Simulation summary

Ca₂NiCoSi₄O₁₂ (space group C2) by r2SCAN+U → cell volume per atom 11.0 Å^3/atom
La₅Sn₂O₁₂ (space group C2/m) by DFT-r2SCAN → net magnetic moment μ 0.05 μB per atom